Relaxed structures from a DFT study of the reaction NH3(g) → NH2* + H* (dissociative adsorption; NH2 goes to the In rest atom and H to the In adatom) at an adatom and the nearest rest atom (bare In and bare In) on clean InN(0001)-2×2 with In adatoms

They can include metastable forms and reference structures, such as a clean host or a free molecule. Learned potentials proposed many of the starting structures, and made any amorphous part.

A slab (B3F9H12In51N49, net moment 1 μB), relaxed in r2SCAN+rVV10 with the first 45 atoms held:
124
Lattice="12.2549 0 0 -6.1275 10.6131 0 0 0 30" pbc="T T F"
F 3.507 1.156 6
F 9.5 2.459 6
F -0.753 3.46 6
F -2.62 4.693 6
F 3.373 5.997 6
F 5.375 6.998 6
F 3.507 8.231 6
F -2.754 9.535 6
F -0.753 10.536 6
B 4.085 0 6.457
B -2.042 3.538 6.457
B 4.085 7.075 6.457
H 10.213 0 6.987
H 1.021 1.769 6.987
H 7.149 1.769 6.987
H 4.085 3.538 6.987
H 1.021 5.307 6.987
H 7.149 5.307 6.987
H -2.043 7.075 6.987
H -5.106 8.844 6.987
H 1.021 8.844 6.987
N 4.085 0 7.997
N 10.213 0 7.997
N 1.021 1.769 7.997
N 7.149 1.769 7.997
N -2.042 3.538 7.997
N 4.085 3.538 7.997
N 1.021 5.307 7.997
N 7.149 5.307 7.997
N -2.043 7.075 7.997
N 4.085 7.075 7.997
N -5.106 8.844 7.997
N 1.021 8.844 7.997
In 2.042 0 8.685
In 8.17 0 8.685
In -1.021 1.769 8.685
In 5.106 1.769 8.685
In 2.042 3.538 8.685
In 8.17 3.538 8.685
In -1.021 5.307 8.685
In 5.106 5.307 8.685
In -4.085 7.075 8.685
In 2.042 7.075 8.685
In -1.021 8.844 8.685
In 5.106 8.844 8.685
N 2.03 0.006 10.841
N -1.011 1.761 10.838
N 2.039 3.532 10.83
N -1.016 5.315 10.839
N 5.117 5.299 10.847
N 2.032 7.08 10.847
N 8.169 7.073 10.837
N -1.011 8.837 10.848
N 5.112 8.853 10.839
N 2.039 10.61 10.849
N 5.115 1.776 10.854
N 8.158 3.541 10.86
In 10.223 0.003 11.545
In -2.032 3.535 11.517
In 4.078 3.542 11.54
In 1.022 5.303 11.544
In -2.039 7.074 11.544
In 4.087 7.078 11.517
In -5.106 8.85 11.544
In -2.05 10.609 11.519
In 1.018 1.768 11.57
In 7.15 1.769 11.569
In 7.146 5.314 11.575
In 1.018 8.837 11.576
N 10.235 0.003 13.697
N 1.009 1.769 13.727
N -2.017 3.536 13.678
N 4.063 3.544 13.695
N 1.023 5.293 13.69
N -2.035 7.075 13.697
N 4.093 7.073 13.678
N -5.108 8.853 13.691
N -2.064 10.605 13.686
N 7.153 1.768 13.764
N 7.145 5.328 13.764
N 1.018 8.825 13.766
In 5.058 1.768 14.355
In 2.026 3.538 14.429
In 8.223 3.559 14.355
In -1.011 5.308 14.414
In 5.067 5.306 14.404
In 2.071 7.023 14.394
In -4.06 7.128 14.404
In -1.059 8.847 14.407
In 5.112 8.836 14.415
In -4.104 10.61 14.422
In 2.091 10.592 14.367
In 11.224 1.773 14.452
N 5.077 1.77 16.538
N -1.017 5.309 16.519
N 5.103 8.84 16.518
N 11.195 1.77 16.61
N 2.047 3.539 16.576
N 8.205 3.556 16.589
N 5.074 5.287 16.603
N 2.078 7.017 16.578
N -4.049 7.135 16.583
N -1.054 8.861 16.61
N -4.087 10.607 16.577
N 2.07 10.598 16.598
In 7.138 1.774 16.89
In 7.151 5.362 16.962
In 1.025 8.786 16.969
In 1.001 1.768 17.244
In 4.055 0.012 17.309
In 4.066 3.535 17.385
In 1.028 5.277 17.399
In 4.089 7.077 17.443
In -5.111 8.865 17.417
In 10.241 0 17.463
In -2.012 3.541 17.465
In -2.04 7.065 17.45
H 4.034 0.353 19.119
N 1.346 1.752 19.403
In -0.975 5.348 19.417
In 5.118 8.813 19.415
H 1.057 0.845 19.769
H 0.722 2.435 19.83
In 3.506 2.24 19.987

A slab (B3F9H12In51N49), relaxed in r2SCAN+rVV10 with the first 45 atoms held:
124
Lattice="12.2549 0 0 -6.1275 10.6131 0 0 0 30" pbc="T T F"
F 3.507 1.156 6
F 9.5 2.459 6
F -0.753 3.46 6
F -2.62 4.693 6
F 3.373 5.997 6
F 5.375 6.998 6
F 3.507 8.231 6
F -2.754 9.535 6
F -0.753 10.536 6
B 4.085 0 6.457
B -2.042 3.538 6.457
B 4.085 7.075 6.457
H 10.213 0 6.987
H 1.021 1.769 6.987
H 7.149 1.769 6.987
H 4.085 3.538 6.987
H 1.021 5.307 6.987
H 7.149 5.307 6.987
H -2.043 7.075 6.987
H -5.106 8.844 6.987
H 1.021 8.844 6.987
N 4.085 0 7.997
N 10.213 0 7.997
N 1.021 1.769 7.997
N 7.149 1.769 7.997
N -2.042 3.538 7.997
N 4.085 3.538 7.997
N 1.021 5.307 7.997
N 7.149 5.307 7.997
N -2.043 7.075 7.997
N 4.085 7.075 7.997
N -5.106 8.844 7.997
N 1.021 8.844 7.997
In 2.042 0 8.685
In 8.17 0 8.685
In -1.021 1.769 8.685
In 5.106 1.769 8.685
In 2.042 3.538 8.685
In 8.17 3.538 8.685
In -1.021 5.307 8.685
In 5.106 5.307 8.685
In -4.085 7.075 8.685
In 2.042 7.075 8.685
In -1.021 8.844 8.685
In 5.106 8.844 8.685
N 2.03 0.006 10.842
N -1.01 1.762 10.842
N 5.109 1.778 10.84
N 2.04 3.533 10.832
N 8.158 3.544 10.847
N -1.016 5.314 10.84
N 5.118 5.299 10.847
N 2.03 7.081 10.847
N 8.166 7.071 10.836
N -1.009 8.838 10.847
N 5.112 8.855 10.84
N 2.04 10.607 10.836
In 4.082 0.001 11.522
In 10.215 0.004 11.548
In 7.147 1.77 11.544
In -2.04 3.536 11.522
In 4.082 3.538 11.548
In 1.023 5.305 11.548
In -2.041 7.075 11.544
In 4.086 7.077 11.517
In -5.105 8.848 11.548
In 1.021 1.769 11.578
In 7.149 5.307 11.584
In 1.021 8.844 11.584
N 4.078 0.002 13.678
N 10.215 0.006 13.696
N 1.023 1.772 13.741
N 7.147 1.767 13.693
N -2.038 3.533 13.679
N 4.076 3.537 13.696
N 1.025 5.299 13.696
N -2.043 7.073 13.693
N 4.087 7.079 13.675
N -5.103 8.849 13.696
N 7.15 5.309 13.763
N 1.023 8.847 13.763
In 8.19 0.031 14.412
In 5.101 1.766 14.401
In 11.219 1.772 14.423
In 8.193 3.508 14.399
In 2.05 3.55 14.435
In -1.021 5.301 14.401
In 5.069 5.308 14.399
In 2.062 7.044 14.399
In -4.068 7.108 14.412
In -1.058 8.85 14.399
In 5.106 8.845 14.401
In -4.075 10.603 14.423
N 5.104 1.769 16.505
N -1.021 5.305 16.505
N 5.107 8.846 16.505
N 8.186 0.035 16.595
N 11.208 1.772 16.587
N 8.188 3.506 16.581
N 2.057 3.563 16.599
N 5.07 5.313 16.581
N 2.066 7.047 16.581
N -4.063 7.107 16.595
N -1.058 8.844 16.581
N -4.069 10.592 16.587
In 7.148 5.306 16.964
In 1.021 8.844 16.964
In 1.022 1.77 17.135
In 4.082 -0.001 17.408
In 10.219 0.005 17.399
In 7.146 1.775 17.42
In -2.042 3.534 17.406
In 4.087 3.54 17.399
In 1.022 5.31 17.399
In -2.035 7.076 17.419
In 4.085 7.076 17.428
In -5.106 8.853 17.397
N 1.019 1.768 19.408
In 5.116 1.763 19.367
In -1.033 5.312 19.367
In 5.096 8.827 19.367
H 0.555 0.93 19.754
H 1.977 1.785 19.756
H 0.525 2.589 19.755
